At the HISS level, N-doped amorphous In-Ga-O (one N_O, In:Ga = 1:1) (on a host O site, original nearest neighbours Ga (1.84 Å), Ga (1.84 Å) and In (2.18 Å)) (remark: a learned potential made the glass; not checked against measurements, and a related check on crystals missed; one site in one model) shows a reaction energy ΔE for V_O (charge 0) + ½N2 → filled site (charge -1) with E_F at the conduction band minimum (negative if favourable) of -0.55 eV and a reaction energy ΔE for V_O (charge +2) + ½N2 → filled site (charge -1) with E_F at the conduction band minimum (negative if favourable) of -0.62 eV.
According to binary-encounter-Bethe (BEB) theory on Hartree-Fock orbitals with an ωB97M-V threshold, gaseous MoCp2Me (name: bis(cyclopentadienyl)(methyl)molybdenum) (remark: not checked against measurements; Hartree-Fock's electronic state may differ from DFT's) has a σ_max (total electron-impact ionization) of 30.5 Å² and an electron impact energy at maximum σ_ion of 72 eV.
According to HSE06 on r2SCAN geometries, a Zn atom (bonded to 4 O; 3.76 Å from the defect) at an O vacancy (charge 0; the missing O was bonded to 1 In, 1 Ga and 2 Zn; nearest metals Ga at 1.6 Å, Zn at 1.7 Å, In at 2.4 Å, Zn at 2.6 Å and Zn at 3.3 Å) in amorphous In-Ga-Zn oxide (In:Ga:Zn = 1:1:4) (remark: such values missed their lab check; a learned potential made the glass) has a C_Q(⁶⁷Zn) of -18.6 MHz.
At the r2SCAN level, the Σ97 (5 5 12)[1-10] symmetric tilt grain boundary in bcc Ta (remark: this method missed its lab check; may depend on the cell's size) shows a GBE (grain boundary energy) of 0.918 J m-2 and a grain-boundary free volume per unit area of 0.18 Å.
According to rev-vdW-DF2, the reaction BF2* → BF* + F* on Mo(111) has a F-B bond length in the transition state (breaking bond) of 1.90 Å, a magnitude of the imaginary frequency at the transition state in the rigid-slab approximation of 317 cm^-1, a Q_ads^TS (Bader, net) of -1.03 e and a zero-point vibrational energy correction to the forward reaction barrier of -0.05 eV.
According to r2SCAN+rVV10, the band of the Ru-C stretch of CH bonded to two C and Ru (the higher in wavenumber of 2 such; one mode per cell) at the reacting site after the step Si-H* + RuCp2 → Si-Ru(C5H5)* + CpH on Si(100)-(2×1) with the dangling bond of each dimer atom saturated by H (1.2 nm² supercell) (remark: the product may have lower forms) has a harmonic frequency of 421 cm^-1 and a harmonic frequency of the deuterated isotopologue (D replacing H) of 396 cm^-1.
At the transition-state theory on r2SCAN+rVV10 level, the reaction SiH2* → SiH* + H* (further dissociation; following SiH4 → SiH3* + H* and then SiH3* → SiH2* + H*; the grafted Si is bonded to three Ru of the surface) on adsorbate-free Ru(0001) (surface cell area 1.01 nm²) (remark: not checked against measurements; a ligand had already left the adsorbed group, unlike in the equation; the saddle may be that of another motion; the starting fragment isn't quite the equation's) shows a log10 of the rate constant in s⁻¹ at 100 °C of 6.0, a log10 of the rate constant in s⁻¹ at 200 °C of 7.5, a log10 of the rate constant in s⁻¹ at 300 °C of 8.5 and a log10 of the rate constant in s⁻¹ at 400 °C of 9.2.
According to r2SCAN, an In atom (bonded to 4 O; 3.07 Å from the defect) at an O vacancy holding one H (charge +1; as H on metal; the missing O was bonded to 2 In, 1 Ga and 1 Zn; nearest metals Ga at 1.8 Å, Zn at 2.0 Å, In at 2.5 Å, In at 3.1 Å and In at 3.7 Å) in amorphous InGaZnO4 of low density (5.24 g/cm³) (remark: not checked against measurements; a learned potential made the glass; without the cell's charged background, about 0.2 eV higher per unit of positive charge; with the core hole its sign may differ) has an In 1s BE shift (initial state only) vs. mean In BE of the defect-free film of 0.28 eV and an initial-state ΔBE(In 1s) vs. the same atom without the defect of -0.06 eV.
According to rev-vdW-DF2, an adlayer of SiH3 on Ru/Si-terminated CsCl-type RuSi(110) (0.97 nm² cell) (remark: not checked against measurements; the surface itself rearranges; a forced packing, past saturation) has a mean reaction energy per adsorbate for forming the adlayer from SiH4(g) and H2(g), at 9.3 nm⁻² of -0.21 eV.
According to rev-vdW-DF2, HiPr-amd adsorbed on Al/Co-terminated CoAl(110) (HiPr-amd: N,N'-diisopropylacetamidine) (remark: the program warned about an electronic state) has a shortest C–Co bond length between adsorbate and surface of 2.07 Å, a shortest N–Co bond length between adsorbate and surface of 2.02 Å, a shortest N–Al bond length between adsorbate and surface of 2.04 Å, a maximum C–C bond distance in the adsorbate of 1.53 Å and a max. C-N bond length (adsorbate) of 1.51 Å.
According to ωB97M-V/SMD//B3LYP-D4 with no outer waters, aqueous [Hf(C6H4O2)(OH)2(H2O)2] (distorted octahedral, singlet, ligand bound by 2 phenolic O; ligand, in any protonation state: catecholate) has a HOMO energy of -7.671 eV, an orbital energy of the possibly diffuse LUMO of 0.603 eV, a continuum solvation free energy ΔG_solv of -200.7 kJ mol⁻¹ and a dipole moment μ of 14.54 D.
According to HISS, one added water molecule (whole or as two hydroxyls) in amorphous Ga-Zn oxide (Ga:Zn = 2:1) (at a site beside a void where it rests at charge 0 as a whole molecule, with O bonded to Zn at 2.14 Å) (remark: a learned potential made the glass; not checked against measurements, and a related check on crystals missed; one site in one model; includes a lasting rearrangement of the glass) has an E(2 OH) − E(intact molecule) of -0.13 eV.
At the r2SCAN-D4/SMD//B3LYP-D4 level, the aqueous cleavage of the Si-H bond of Si(OSiH3)(SiH3)2-H (a cluster model of silicon's native oxide) by water (associative pathway in pure water, 3 extra explicit H2O) (remark: this method missed its lab check; in ωB97M-V/SMD it lies below a neighboring minimum, so is no barrier from that side) shows a Gibbs activation energy ΔG‡ of TS1 measured from the separate reactants (2 H transfers with formation of the Si-O bond, 25 °C) of 80.2 kJ mol⁻¹.
At the LC-ωPBE-D3(BJ)/SMD//B3LYP-D4 level, the aqueous cleavage of the Si-Si bond of SiH(OSiH3)2-SiH3 (a cluster model of silicon's native oxide) by F⁻ (associative attack at 1 molar etchant, with 3 more water molecules included explicitly) (remark: this method missed its lab check; the change with temperature is unreliable; B3LYP-D4 and ωB97M-V disagree, so the saddle may be misplaced) shows a log₁₀(k_TST/s⁻¹) per bond (80 °C, [etchant] = 1 M) of -0.1.
According to ωB97M-V/SMD//B3LYP-D4, the aqueous cleavage of the In-O bond of In(OH)2(H2O)-OZn(OH)(H2O)2 (a cluster model of an oxide of In, Ga, Zn or Sn, such as IGZO or ITO) by HF with H3O⁺ (3 further explicit waters, etchant at 1 mol/L, its parts already together, a path on which the metal first binds the new group) (remark: this method missed its lab check; includes the metal's uptake of water; the metal may hold too few waters; forms with a further bridge, which can be much lower, were left out) has a Gibbs free energy of association of the separated reactants into the reactant complex at 25 °C of -106.2 kJ mol⁻¹, a relative Gibbs energy of TS1 (In-F formation, 25 °C, separated reactants taken as zero) of -75.7 kJ mol⁻¹, a Gibbs free energy of the first intermediate (bond intact, new non-water ligand on the metal) relative to the separated reactants at 25 °C of -110.5 kJ mol⁻¹, a TS2 free energy vs. free reactants (2 H transfers, 25 °C) of -66.1 kJ mol⁻¹, a G(INT2) − G(separated reactants) at 25 °C (bond intact, new non-aqua ligand on the metal) of -68.8 kJ mol⁻¹ and a Gibbs free energy of the product complex relative to the separated reactants at 25 °C of -86.0 kJ mol⁻¹.
According to r2SCAN+rVV10, the reaction Ti-O + H2O → Ti-OH + H-O of one molecule with one Ti-O bond in amorphous SrTiO3 (at one 1.8 Å bond picked for a low transition state, with the attacked Ti bonded to 5 O, and the leaving O to 1 Ti and 3 Sr at angles of 94°, 105° and 156° to the bond, in the product) (remark: a learned potential made the glass; other bonds change too; the molecule splits at another bond first; the attacked bond doesn't fully break) has a distance of the departing oxygen atom from the attacked titanium atom of 2.17 Å, a Ti–O_mol distance at the attacked Ti of 2.06 Å, a distance between the attacking molecule's oxygen and the transferring hydrogen of 2.73 Å and a distance between the leaving O and the transferred H of 0.99 Å.
According to r2SCAN-D4//ωB97X-D3(BJ), the ionizing electron–Ge(NH2) collision yielding NH2⁺ + Ge + 2e in the gas phase (remark: not checked against measurements; an atom's spin-orbit lowering may be too small) has a thermochemical threshold at 0 K of 14.69 eV.
According to r2SCAN, aluminium arsenide (AlAs) (F-43m, #216) ([100] tensile deformation with full transverse and shear relaxation) has a stored elastic energy at 15% elongation of 142.7 meV atom⁻¹, a stored elastic energy at 17.5% elongation of 194.9 meV atom⁻¹, a stored elastic energy at 20% elongation of 254.5 meV atom⁻¹, a stored elastic energy at 22.5% elongation of 321.1 meV atom⁻¹, a stored elastic energy at 25% elongation of 393.8 meV atom⁻¹ and a stored elastic energy at 27.5% elongation of 471.7 meV atom⁻¹.
At the ωB97M-V/SMD//B3LYP-D4 level, H2PO4⁻-mediated Ti–O bond scission in the TiO2 model cluster Ti(OH)3-OTi(OH)3 in water (microsolvated by 3 extra waters, 1 mol/L etchant, metal binds the entering ligand first) (remark: this method missed its lab check; the metal has fewer neighbors than in many solids, so may react far more easily than its film; the metal may hold too few waters; ωB97M-V's barriers on metals are below measured ones; forms with a further bridge, which can be much lower, were left out) shows an activation free energy at 25 °C (largest rise from the reactants or any earlier minimum) of 60.3 kJ mol⁻¹ and a log₁₀(k_TST/s⁻¹) per bond (25 °C, [etchant] = 1 M) of 2.2.
At the r2SCAN level, the Co_Si substitutional defect at the coincidence-site-lattice interface of Si-terminated CoSi2(111) and Ru(0001) (substituting on the most compressed Si site, one antisite atom per 0.86 nm², matched at 7:13 surface cells, rotated by 5.2°, Ru strained by 2% and 2%) (remark: not checked against measurements; an idealized interface, with no sites tried inside the Ru; the antisite atom relaxes over 1 Å off that site) shows an E_seg relative to a substitutional site in bulk CoSi2 (negative if bound) of 0.41 eV.
At the r2SCAN+rVV10 level, a full inhibitor layer of 1,2,4-triazole (bound by triazole + OH* → C2H2N3* + H2O) on amorphous HfO2 surface bearing 6.7 OH groups per nm² (inhibitor coverage 4.2 nm⁻² (molecules), 1.19 nm² cell) (remark: one patch of a glass that a learned potential made) shows an average length of the N–Hf bonds anchoring the molecules to the surface of 2.35 Å, a mean net Bader charge of the largest adsorbed fragment per molecule of -0.71 e and a Δμ per cell vs. the uninhibited surface (positive for positive end outward) of -0.73 e Å.
According to optB86b-vdW on r2SCAN geometries, vacancy-mediated Ru diffusion in ditantalum carbide (Ta2C) (P-3m1, #164) (Ta-substitutional, in a pair with V_Ta, rich limits at Δμ_i = 0 or zero vacancy formation energy, whichever is reached first, without other compounds) (remark: the same calculation in r2SCAN missed its lab check; a structure wasn't relaxed in its final electronic state; diffusion in real samples may be far faster) has a diffusion activation energy at the equilibrium vacancy concentration under Ta-rich conditions of 7.90 eV and a diffusion activation energy at the equilibrium vacancy concentration under C-rich conditions of 6.90 eV.
According to rev-vdW-DF2//r2SCAN+rVV10, the reaction O-Hf(C5H5)(NMe2)2* + NH2 → O-Hf(C5H5)(NMe2)(NMeCH2)* + NH3 (hydrogen abstraction by a radical; following O-H* + HfCp(NMe2)3 → O-Hf(C5H5)(NMe2)2* + HNMe2; the grafted Hf is bonded to one O of the surface) on hydroxylated α-cristobalite SiO2(101) with 4.9 single silanols per nm² (surface cell area 1.63 nm²) (remark: not checked against measurements) has an E_ads of the unreacted molecule (negative = bound) of -0.21 eV, a reaction energy from separated reactants to separated products of -0.91 eV, an E(separated products, best site found) − E(separated reactants) of -0.96 eV, an E(adsorbed products) − E(separated reactants), before desorption of -1.13 eV and an energy cost of desorbing the gaseous product from the surface of 0.22 eV.
According to LAK on r2SCAN geometries, phosphorus-doped 4H-SiC (P6_3mc) with [P_C] = 7.6×10²⁰ cm⁻³ (1.56% of that sublattice) (neutral dopants periodically arranged on hexagonal sites (4 Si neighbors, symmetry 3m), undoped lattice constants from r2SCAN, SOC omitted) (remark: not checked against measurements; another form is close in energy, and other methods may prefer it) has a conduction band edge shift ΔE_c on doping (lowest split level) of -0.263 eV, a spectral weight of the lowest level of the split conduction band edge of 27 %, a ΔE of the second-lowest split CBM level (doped minus undoped) of -0.035 eV and a spectral weight of the second-lowest level formed by splitting of the conduction band edge E_c of 71 %.
At the ωB97M-V//ωB97X-D3(BJ) level, the gas-phase dissociative ionization e⁻ + BiI3 → BiI2 + I⁺ + 2 e⁻ (remark: not checked against measurements) shows a thermochemical threshold at 0 K of 12.11 eV.
According to HSE06, missing O atom with F added, near the boundary of amorphous HfO2 on amorphous InGaZn4O7 (0.2 angstroms inside the HfO2 (amorphous) from interface 1) (remark: one site in one model; the defect moves or rebonds away from this site; a lower structure may be missing; not checked against measurements) has a passivation reaction energy referenced to F2 molecules, with the Fermi level at mid-gap of amorphous InGaZn4O7 (negative = exothermic) of -1.16 eV and a DFT reaction energy of HF passivation with 1/2 H2 by-product, E_F at mid-gap in amorphous InGaZn4O7 (negative values exothermic) of 1.75 eV.
At the harmonic transition-state theory on RPBE//rev-vdW-DF2 level, the reaction ring-C6* → chain-C6* on Al/Sc-terminated Al3Sc(111) (chain-C6: a chain of bare carbon atoms, ring-C6: a ring of bare carbon atoms) shows a log10(k_1/s⁻¹), forward step, T = 200 °C of 0.0, a log10(k_1/s⁻¹), forward step, T = 300 °C of 2.4, a log10(k_1/s⁻¹), forward step, T = 400 °C of 4.2 and a log₁₀ of the backward rate constant k_b (s⁻¹) at 300 °C of 5.0.
According to harmonic transition-state theory on optB88-vdW//rev-vdW-DF2, H2O* + I* → HI* + OH* on Si-terminated tetragonal WSi2(112) (remark: the same calculation in rev-vdW-DF2 missed its lab check on barriers) has a log10 of the reverse rate constant in s⁻¹ at 300 °C, per site at unit coverages of 12.6.
According to RPBE//rev-vdW-DF2, CH3NCH* → CH3N* + CH* on Co(0001) (remark: the barrier may be too low, as DFT didn't follow the whole path) has a transition-state energy relative to the adsorbed reactant of 1.03 eV.
At the HSE06 on r2SCAN+rVV10 geometries level, monoclinic ZrO2, space group P21/c, doped with lanthanum (6.25% of cation sites) and containing 1.56% compensating oxygen vacancies (lattice-matched to the polar phase's (001) plane under -1% biaxial strain, own minimum-energy orientation, cation disorder from a single Zr30La2O63 SQS) (remark: not checked against measurements) shows a calculated bandgap energy (counting any defect levels) of 5.05 eV.
At the one-shot HSE06 on r2SCAN+rVV10 orbitals and geometries level, a vacuum-separated ZrO2 (100) slab containing 6 cation planes and constructed from the non-centrosymmetric orthorhombic structure (space group Pca2_1) (gadolinium substituted for zirconium in the second cation layer, 2 Gd and 1 oxygen vacancy per 51 Å² (1×2) cell, bare surfaces, polar axis along c) (remark: not checked against measurements; the doped film is only metastable) shows a doping reaction energy (reactant: bixbyite Gd2O3, by-product: monoclinic ZrO2) of 0.515 eV per Gd.
At the PBEsol on r2SCAN+rVV10 geometries level, a shorted capacitor of polar (Pca21) ZrO2 (001) between Ir(111) electrodes (8 cation planes thick, fcc Ir strained to fit the film, abrupt single-domain model, polarization counted from cubic fluorite) (remark: not checked against measurements; the electrode is strained by up to 6.2%) shows a normal component of the electric field within the film (negative if directed against the polarisation) of -1.5 MV/cm.